At the PBEsol level, a (100)-oriented surface of PtNiAl2 [#139] (t_film = 8.3 Å) shows a density of states within about 0.2 eV of the Fermi level of 0.367 states/eV per atom.

At the LDA level, a (111)-oriented surface of Be3Mn [#221] (t_film = 5.6 Å) shows a density of states within about 0.2 eV of the Fermi level of 0.740 states/eV per atom and a largest spin moment on one atom of 0.001 μB.

At the LDA level, a (010)-oriented surface of TiVWN3 [#38] (t_film = 8.5 Å) shows a density of states within about 0.2 eV of the Fermi level of 0.543 states/eV per atom.

According to PBEsol, ZnGeAs2 [R3m] has a density of states within about 0.2 eV of the Fermi level of 0.158 states/eV per atom and a mean Fermi velocity of 4.887 10⁵ m/s.